Calculated properties

Q: What does r²SCAN give for Li8N2Po (space group I41md)?
A: The theoretical lowest direct bandgap including spin-orbit interaction is 2.26 eV.

Task: estimate the r²SCAN+rVV10 result for SrTeSe3 (space group Pnma).
Answer: theoretical lowest direct bandgap including spin-orbit interaction 0.27 eV

Q: What does r²SCAN+rVV10 give for CaIn2Te4 (space group I-4)?
A: The theoretical lowest direct bandgap including spin-orbit interaction is 1.64 eV.

Q: What does r²SCAN give for ScYO2Te (space group P21/m)?
A: The theoretical lowest direct bandgap including spin-orbit interaction is 2.30 eV.

Task: estimate the r²SCAN+rVV10 result for GaTl2KI4 (space group P2/m).
Answer: theoretical lowest direct bandgap including spin-orbit interaction 1.94 eV

Task: estimate the r²SCAN result for RbPoO3H (space group P-1).
Answer: theoretical lowest direct bandgap including spin-orbit interaction 3.63 eV

Task: estimate the r²SCAN+rVV10 result for C13SbN2H11Br2 (space group Cm).
Answer: theoretical lowest direct bandgap including spin-orbit interaction 2.26 eV

Task: estimate the r²SCAN+rVV10 result for antimony thiophosphate (space group P21/m).
Answer: theoretical lowest direct bandgap including spin-orbit interaction 1.60 eV

Q: What does r²SCAN+rVV10 give for OsOCl4 (space group P21/c)?
A: The theoretical lowest direct bandgap including spin-orbit interaction is 1.13 eV.

Task: estimate the r²SCAN+rVV10 result for TlCaAsCl6 (space group P312).
Answer: theoretical lowest direct bandgap including spin-orbit interaction 3.33 eV

Task: estimate the r²SCAN+rVV10 result for Ca3BN2I3 (space group R32).
Answer: theoretical lowest direct bandgap including spin-orbit interaction 4.11 eV

Task: estimate the r²SCAN result for Zr2Ru3Sb2 (space group R3m).
Answer: theoretical lowest direct bandgap including spin-orbit interaction 0.93 eV

Q: What does r²SCAN give for ordered NbSI0.5Cl0.5 (space group Imm2)?
A: The theoretical lowest direct bandgap including spin-orbit interaction is 0.33 eV.

Q: What does r²SCAN give for potassium iodate (space group R3)?
A: The theoretical lowest direct bandgap including spin-orbit interaction is 3.15 eV.
Experimentally, KIO3 (P1) has an optical gap of 4.02 eV (single crystal, 298 K, optical absorption edge).

Task: estimate the r²SCAN+rVV10 result for YAgI4O12 (space group Cc).
Answer: theoretical lowest direct bandgap including spin-orbit interaction 2.42 eV

Q: What does r²SCAN give for Li6NICl2 (space group C2/m)?
A: The theoretical lowest direct bandgap including spin-orbit interaction is 3.13 eV.